Q: What does PBEsol ΔSCF on r²SCAN+rVV10 geometries give for a surface Zr atom (bonded to 6 O, and to N of the adsorbate; 1.5 Å below the adsorbate-free surface's top heavy atom) beside intact adsorbed SiMe2(NMe2)2 on hydroxylated m-ZrO2(-111) slab with 4.5 bridge-bonded OH per nm² of surface (coverage 0.75 per nm²) (remark: its lab check passed, but had no case like this; a bond of the surface opens; less sure for a transition metal in a compound)?
A: The ΔBE(Zr 3d5/2) vs. the substrate peak is -0.14 eV.